First-principles data

formula	symmetry	system	method	remark	result
Al2 C1 N1 Ti4	P-3m1	(10-10) plane strained biaxially by -1.2%	PET-OMAD-S (machine-learned potential)	-	strain energy E_s 3.681 meV/atom; mean in-plane normal stress in the tension-positive convention -3.748 GPa
ordered Ge0.5Si1.5C3	Cm	(001) plane strained biaxially by -1%	MACE-MPA-0 (machine-learned potential)	doubtful: it relaxed to a cell whose proportions differ from the given one's by over 8%	strain energy E_s 1.318 meV/atom; mean in-plane normal stress in the tension-positive convention -2.069 GPa
C5 Ge1 Si6	Cm	(010) biaxial strain, ε_∥ = -4.5%, ε_⊥ = 0	PET-OMAD-S (machine-learned potential)	-	strain energy E_s 77.02 meV/atom; mean in-plane normal stress in the tension-positive convention -25.42 GPa
ordered Si0.5Ge0.5	Imm2	(001) plane strained biaxially by -1.5%	GGA-PBEsol	-	strain energy E_s 4.794 meV/atom; mean in-plane normal stress in the tension-positive convention -2.298 GPa
27R-SiC	R3m	-0.75% [1-100] uniaxial strain	Tersoff (force field)	-	strain energy E_s 0.822 meV/atom; uniaxial tensile stress (negative in compression) -3.392 GPa
NaLaZr2O6	I-42m	-2% biaxial strain in the (001) plane	GGA-PBE	-	strain energy E_s 9.931 meV/atom; mean in-plane normal stress in the tension-positive convention -5.794 GPa
InGaSb2	P3m1	-2% biaxial strain in the (10-10) plane	LDA	-	strain energy E_s 8.025 meV/atom; mean in-plane normal stress in the tension-positive convention -2.111 GPa
Sb4S3Te3	C2/m	-2.4% uniaxial strain along [001]	SevenNet-0+D3(BJ) (machine-learned potential)	-	strain energy E_s 1.479 meV/atom; uniaxial tensile stress (negative in compression) -0.644 GPa
H2 K1 O3 P1 Te1	Cm	+1.2% [010] uniaxial strain	PET-MAD-S 1.6 (machine-learned potential)	-	strain energy E_s 0.274 meV/atom; uniaxial tensile stress (negative in compression) 0.447 GPa
ordered Zr0.5Ti0.5O2	P2/c	(010) plane strained biaxially by +2%	GGA-PBEsol	-	strain energy E_s 5.533 meV/atom; mean in-plane normal stress in the tension-positive convention 3.635 GPa
Sb2SSeTe	R3m	-0.75% biaxial strain in the (0001) plane	MACE-MPA-0+D3(BJ) (machine-learned potential)	-	strain energy E_s 0.589 meV/atom; mean in-plane normal stress in the tension-positive convention -0.479 GPa
Al1 O3 Sc1	Cm	-3.6% axial strain along [001] at fixed cross-section	SevenNet-l3i5 (machine-learned potential)	-	strain energy E_s 9.232 meV/atom; uniaxial tensile stress (negative in compression) -6.580 GPa
ordered Ba0.5Sr0.5TiO3	R3m	(0001) plane strained biaxially by -1%	PET-MAD-S 1.6 (machine-learned potential)	-	strain energy E_s 2.554 meV/atom; mean in-plane normal stress in the tension-positive convention -3.389 GPa
ordered Mg0.4Zn0.6O	Cm	shear strain of +1.5% between the [010] and [001] directions	MACE-MPA-0 (machine-learned potential)	-	strain energy E_s 0.335 meV/atom; shearing stress (τ) 0.581 GPa
Mg2GaAl3O8	C2/m	-2.4% biaxial strain in the (100) plane	GGA-PBE	-	strain energy E_s 11.63 meV/atom; mean in-plane normal stress in the tension-positive convention -7.991 GPa
ordered Al0.75Ga0.25As	P-43m	(111) plane strained biaxially by -1.5%	PBE+D3(BJ)	-	strain energy E_s 5.454 meV/atom; mean in-plane normal stress in the tension-positive convention -2.521 GPa
ordered Hf0.5Zr0.5O2	P-4m2	(001) plane strained biaxially by +0.8%	GGA-PBEsol	-	strain energy E_s 2.336 meV/atom; mean in-plane normal stress in the tension-positive convention 4.622 GPa
ordered Sn0.4Ge0.6Se0.4Te0.6	Cm	(001) plane strained biaxially by -3%	PET-OMAD-S (machine-learned potential)	-	strain energy E_s 10.16 meV/atom; mean in-plane normal stress in the tension-positive convention -1.390 GPa
Hf1 O3 Pb1	Pbam	+1% axial strain along [010] at fixed cross-section	GGA-PBE	-	strain energy E_s 0.948 meV/atom; uniaxial tensile stress (negative in compression) 2.492 GPa
NaLi7O4	Cm	+0.5% biaxial strain in the (010) plane	GGA-PBE	-	strain energy E_s 0.187 meV/atom; mean in-plane normal stress in the tension-positive convention 0.640 GPa
ordered Mg0.2Zn0.8O	C2/m	(001) plane strained biaxially by -1.5%	MACE-MPA-0+D3(BJ) (machine-learned potential)	-	strain energy E_s 4.126 meV/atom; mean in-plane normal stress in the tension-positive convention -4.564 GPa
Au1 Pd1 Sn8	C222	(001) plane strained biaxially by -0.75%	r²SCAN	doubtful	strain energy E_s 0.947 meV/atom
Ge1 Pb3 Sn2	Imm2	(010) plane strained biaxially by +4.5%	r²SCAN	doubtful	strain energy E_s 30.34 meV/atom
ordered In0.75Ga0.25P0.5As0.5	Cm	-0.5% [010] uniaxial strain	GGA-PBEsol	-	strain energy E_s 0.185 meV/atom; uniaxial tensile stress (negative in compression) -0.441 GPa
Cu2FeSnSe4	I-42m	-1% uniaxial strain along [110]	MACE-MPA-0 (machine-learned potential)	-	strain energy E_s 0.381 meV/atom; uniaxial tensile stress (negative in compression) -0.521 GPa
ZrTi3O8	P2	-1.6% uniaxial strain along [001]	rigid-ion Morse (force field)	-	strain energy E_s 2.794 meV/atom; uniaxial tensile stress (negative in compression) -5.083 GPa
Cd2 Hg3 Mg1 Se6	P3m1	+3% axial strain along [1-100] at fixed cross-section	GGA-PBEsol	-	strain energy E_s 5.476 meV/atom; uniaxial tensile stress (negative in compression) 2.189 GPa
Ge1 S1 Se1	Cc	-3% axial strain along [001] at fixed cross-section	GGA-PBE	-	strain energy E_s 4.388 meV/atom; uniaxial tensile stress (negative in compression) -1.484 GPa
ordered Hf0.5Ti0.5SSe	-	isolated sheet, both in-plane lattice constants changed by +3%	GGA-PBE	-	strain energy E_s 16.05 meV/atom; average in-plane stress (tensile positive) 2.289 N/m
tetragonal perovskite BaTiO3	-	(001) plane strained biaxially by +0.75%	PET-OMAD-S (machine-learned potential)	-	strain energy E_s 1.230 meV/atom; mean in-plane normal stress in the tension-positive convention 2.044 GPa
ordered W0.5Mo0.5S0.75Se1.25	P3m1	(0001) plane strained biaxially by -3%	MACE-MPA-0+D3(BJ) (machine-learned potential)	-	strain energy E_s 30.24 meV/atom; mean in-plane normal stress in the tension-positive convention -8.691 GPa
Co1 O2 Pt1	R-3m	-4.5% axial strain along [11-20] at fixed cross-section	PET-OMat-S (machine-learned potential)	-	strain energy E_s 22.83 meV/atom; uniaxial tensile stress (negative in compression) -16.31 GPa